According to PBEsol, Mn substituting for Ti in TiS [P-6m2] (1 in 18) has a substitution energy of 2.54 eV.